At the PET-OMAD-S (machine-learned potential) level, Ga5PAs2Sb2 (space group R3m, no. 160) shows a Hill-averaged shear modulus GH of 32.98 GPa, a VRH-averaged elastic modulus E of 82.94 GPa, an elastic stiffness c11 of 105.0 GPa, an elastic stiffness c12 of 34.28 GPa, an elastic stiffness c13 of 29.58 GPa and an elastic stiffness c33 of 116.1 GPa.
According to DFT-LDA, Hg3Ag (space group Cmmm) (remark: doubtful: it relaxed to a cell whose proportions differ from the given one's by over 8%) has a Hill-averaged shear modulus GH of 32.84 GPa, a VRH-averaged elastic modulus E of 91.99 GPa, a polycrystalline Poisson's ratio ν (Hill average) of 0.401, a longitudinal wave velocity of the polycrystalline aggregate of 3.498 km s⁻¹, a transverse elastic wave velocity in the polycrystal of 1.423 km s⁻¹ and a ΘD (elastic) of 182.5 K.
At the PET-MAD-S 1.6 (machine-learned potential) level, TiAlB4 (space group P6/mmm) (1 + 1 superlattice) shows a Hill-averaged shear modulus GH of 111.2 GPa, a VRH-averaged elastic modulus E of 280.9 GPa, an elastic stiffness c11 of 506.5 GPa, an elastic stiffness c12 of 43.44 GPa, an elastic stiffness c13 of 82.04 GPa and an elastic stiffness c33 of 361.3 GPa.
At the PET-OMat-S (machine-learned potential) level, intermetallic TaV2Ru (space group F-43m, no. 216) shows a Hill-averaged shear modulus GH of 77.79 GPa, a VRH-averaged elastic modulus E of 208.3 GPa, an elastic stiffness c11 of 371.9 GPa, an elastic stiffness c12 of 137.4 GPa, an elastic stiffness c44 of 58.79 GPa and a polycrystalline Poisson's ratio ν (Hill average) of 0.339.
At the PET-OMAD-S (machine-learned potential) level, ScAsO4 (space group P21/c) shows a Hill-averaged shear modulus GH of 106.9 GPa, a VRH-averaged elastic modulus E of 270.0 GPa, a polycrystalline Poisson's ratio ν (Hill average) of 0.262, a longitudinal wave velocity of the polycrystalline aggregate of 8.303 km s⁻¹, a transverse elastic wave velocity in the polycrystal of 4.713 km s⁻¹ and a ΘD (elastic) of 710.9 K.
According to PET-MAD-S 1.6 (machine-learned potential), In3CuP2Te2 (space group P-4m2, no. 115) has a Hill-averaged shear modulus GH of 24.46 GPa, a VRH-averaged elastic modulus E of 63.97 GPa, an elastic stiffness c11 of 93.61 GPa, an elastic stiffness c12 of 26.67 GPa, an elastic stiffness c13 of 45.75 GPa and an elastic stiffness c33 of 76.13 GPa.
At the MACE-MPA-0+D3(BJ) (machine-learned potential) level, SnGeAs2 (space group Cm) shows a Hill-averaged shear modulus GH of 19.51 GPa, a VRH-averaged elastic modulus E of 50.52 GPa, an ω_max(Γ) of the simulation cell of 255.4 cm⁻¹, an excess enthalpy over a mechanical mixture of C2/m GeAs and C2/m SnAs of 17.84 meV/atom and a polycrystalline Poisson's ratio ν (Hill average) of 0.294.
At the PET-OMAD-S (machine-learned potential) level, V2MoAu (space group P4/mmm) shows a Hill-averaged shear modulus GH of 75.33 GPa, a VRH-averaged elastic modulus E of 200.9 GPa, an elastic stiffness c11 of 295.6 GPa, an elastic stiffness c12 of 163.8 GPa, an elastic stiffness c13 of 148.3 GPa and an elastic stiffness c33 of 294.1 GPa.
At the PET-OMAD-S (machine-learned potential) level, the magnesium copper silicide MgCuSi (space group P4/nmm, no. 129) shows a Hill-averaged shear modulus GH of 39.23 GPa, a VRH-averaged elastic modulus E of 101.2 GPa, an elastic stiffness c11 of 130.8 GPa, an elastic stiffness c12 of 44.61 GPa, an elastic stiffness c13 of 57.91 GPa and an elastic stiffness c33 of 143.9 GPa.
According to PET-OMat-S (machine-learned potential), intermetallic LaPtNiAl (space group R3m, no. 160) has a Hill-averaged shear modulus GH of 30.98 GPa, a VRH-averaged elastic modulus E of 82.99 GPa, an elastic stiffness c11 of 147.9 GPa, an elastic stiffness c12 of 61.91 GPa, an elastic stiffness c13 of 58.42 GPa and an elastic stiffness c33 of 125.5 GPa.
According to DFT (PBEsol), the palladium telluride PdTe2 (space group Pa-3, no. 205) has a Hill-averaged shear modulus GH of 28.27 GPa, a VRH-averaged elastic modulus E of 76.96 GPa, an elastic stiffness c11 of 131.4 GPa, an elastic stiffness c12 of 73.03 GPa, an elastic stiffness c44 of 27.68 GPa and a polycrystalline Poisson's ratio ν (Hill average) of 0.361.
At the MACE-MPA-0 (machine-learned potential) level, TaZrMo4 (space group F-43m) shows a Hill-averaged shear modulus GH of 65.44 GPa, a VRH-averaged elastic modulus E of 177.3 GPa, an elastic stiffness c11 of 267.0 GPa, an elastic stiffness c12 of 171.8 GPa, an elastic stiffness c44 of 80.94 GPa and a polycrystalline Poisson's ratio ν (Hill average) of 0.355.
According to SevenNet-0 (machine-learned potential), intermetallic Ta7Ir (space group I4/mmm, no. 139) has a Hill-averaged shear modulus GH of 22.53 GPa, a VRH-averaged elastic modulus E of 65.32 GPa, an elastic stiffness c11 of 242.2 GPa, an elastic stiffness c12 of 201.4 GPa, an elastic stiffness c13 of 200.3 GPa and an elastic stiffness c33 of 248.9 GPa.
According to MACE-MPA-0 (machine-learned potential), Rb2LiBi (space group Cmcm) has a Hill-averaged shear modulus GH of 7.40 GPa, a VRH-averaged elastic modulus E of 18.47 GPa, a polycrystalline Poisson's ratio ν (Hill average) of 0.248, a longitudinal wave velocity of the polycrystalline aggregate of 2.401 km s⁻¹, a transverse elastic wave velocity in the polycrystal of 1.389 km s⁻¹ and a ΘD (elastic) of 132.2 K.
According to SevenNet-l3i5 (machine-learned potential), SnGe2SiO8 (space group Immm, no. 71) has a Hill-averaged shear modulus GH of 111.4 GPa, a VRH-averaged elastic modulus E of 281.0 GPa, a polycrystalline Poisson's ratio ν (Hill average) of 0.261, a longitudinal wave velocity of the polycrystalline aggregate of 7.700 km s⁻¹, a transverse elastic wave velocity in the polycrystal of 4.380 km s⁻¹ and a ΘD (elastic) of 672.7 K.
At the PET-OMat-S (machine-learned potential) level, the molybdenum iridium silicide Mo2IrSi3 (space group P4/mmm, no. 123) shows a Hill-averaged shear modulus GH of 58.18 GPa, a VRH-averaged elastic modulus E of 160.1 GPa, an elastic stiffness c11 of 273.7 GPa, an elastic stiffness c12 of 200.8 GPa, an elastic stiffness c13 of 166.3 GPa and an elastic stiffness c33 of 317.2 GPa.